First-principles data

Ir2Rh (Immm) by r²SCAN+rVV10 → average DOS within approximately ±0.4 eV of the Fermi level 0.982 states/eV per atom
TiAuCu₂ (Fm3̄m, No. 225) by r²SCAN → average DOS within approximately ±0.4 eV of the Fermi level 0.590 states/eV per atom, shear modulus (VRH average) 48.93 GPa, VRH Young's modulus 133.8 GPa, Poisson's ratio νH in the Hill approximation 0.367